Calculated properties

| Formula | Space group | Method | Calculated lowest direct bandgap [eV] | Calculated electronic band gap Eg with SOC included [eV] |
|---|---|---|---|---|
| CsRbLi4As2 | Pmm2 | HSE06 | 1.30 | 1.29 |